According to r2SCAN+rVV10, an Al atom (bonded to 3 O and Al of the surface) of the adsorbed product of the step O-H* + (O)2AlEt* → (O)3Al* + C2H6 (earlier: AlEt3 monomer binds at O-H and loses Et as C2H6, then the grafted group loses Et as C2H6 to another O-H) on hydroxylated α-Al2O3(0001) termination with 15.3 μ-OH/nm² (surface coverage 0.73 nm⁻²) (remark: the product may have lower forms) has a shortest bond length Al-O (to the surface) of 1.72 Å, a longest bond length Al-O (to the surface) of 1.74 Å, a bond length Al-Al (to the surface) of 2.68 Å and a height above the adsorbate-free surface's top heavy atom of -0.5 Å.